Simulation summary

- Be2TeO (Cm, No. 8): DFT (LDA) K_0 55 GPa
- K3ClBr2 (P-3m1, No. 164), external pressure of 1.5 GPa: DFT (PBEsol) lowest zone-center optical phonon frequency (negative if imaginary) 66.48 cm^-1, relative permittivity ε_r (electronic contribution, averaged over directions) 2.641, direction-averaged n(0) 1.625, n_e − n_o -0.003
- MgRhPdZn (F-43m): MACE-MPA-0 (machine-learned potential) enthalpy of formation -0.58 eV per atom
- MgZnO2 (P4/mmm), +1% uniaxial strain along [110]: rigid-ion Morse (force field) E_strain 0.671 meV/atom, tension-positive uniaxial stress 2.269 GPa
- CaCs2GeCl6 (Fm-3m, No. 225): PET-MAD-S 1.6 (machine-learned potential) atomic volume 30.8 Å³ per atom
- Mo2VZr2 (R-3m, No. 166): hybrid DFT (HSE06) atomic volume 17.4 Å³ per atom
- In2Ga3As4P (Cm): hybrid DFT (HSE06) atomic volume 24.5 Å³ per atom
- Mo2TiWC4 (Pmm2, No. 25): MS2 DOS near E_F (about ±0.2 eV) 0.516 states/eV per atom